Simulation summary

- triclinic Al17N3O21 (P1, No. 1): r2SCAN modulus of rigidity (G) 133 GPa, E-modulus 332 GPa
- orthorhombic HfMgSc2Te6 (Fdd2, No. 43): r2SCAN+rVV10 ΔEf -1.2 eV per atom
- L12 Ir3Sc (Pm-3m, No. 221): r2SCAN ΔEf -0.7 eV per atom
- rhombohedral tin sesquisulfide (R-3, No. 148): r2SCAN+rVV10 magnetization M 0.0 Bohr magnetons per atom
- monoclinic ClErMoO4 (C2/m, No. 12): r2SCAN+rVV10 density ρ 5.19 g/cm3, energy relative to competing phases -16 meV atom⁻¹
- monoclinic GaN3Sr3 (P21/c, No. 14): r2SCAN+rVV10 magnetization M 0.0 Bohr magnetons per atom
- Cu6Ga6Te5Se7 (P1): r2SCAN+rVV10 density ρ 5.81 g/cm3, energy relative to competing phases 15 meV atom⁻¹, atomisation energy per atom 3.53 eV per atom
- orthorhombic Cs2O3Pb2 (110) surface (Pnma, No. 62): r2SCAN (remark: a learned potential puts a cut that couldn't be used 0.05 J/m² lower) E_vac − E_VBM (semilocal DFT) 3.66 eV, electron affinity Eea calculated with a semilocal XC functional 0.87 eV
- tetragonal B6Ba2BrCo6Gd2 (I4/mmm, No. 139): r2SCAN (remark: the magnetic order is undecided) maximum local magnetic moment 7.05 μ_B, magnetisation μ0M 0.00 T, modulus of the electron spin polarization P(EF) 0.00 %, energy of the lowest non-ferromagnetic order relative to the ferromagnetic state 0.0 meV per magnetic atom
- Ni8CrNb15O48 (P1): r2SCAN+U ΔEf -2.6 eV per atom
- cubic BeGeNi2 (Fm-3m, No. 225): r2SCAN density ρ 7.88 g/cm3, energy relative to competing phases 82 meV atom⁻¹, atomisation energy per atom 4.53 eV per atom, DOS at the Fermi level 0.42 per eV per atom
- monoclinic Hf2O3S (P21/c, No. 14): HSE06 theoretical VBM–CBM gap 3.1 eV
- tetragonal GeTi3 (110) surface (I-4, No. 82): r2SCAN surface energy 1.8 J/m²
- orthorhombic Cs2S3Ti (Cmcm, No. 63): r2SCAN+rVV10 modulus of rigidity (G) 14 GPa, E-modulus 36 GPa
- tetragonal La2MnO4 (100) surface (P42/ncm, No. 138), alternative termination: r2SCAN+U (remark: may be polar) surface energy 1.4 J/m²
- 2H-BaMnO3 (P63/mmc): r2SCAN+U modulus of rigidity (G) 26 GPa, E-modulus 72 GPa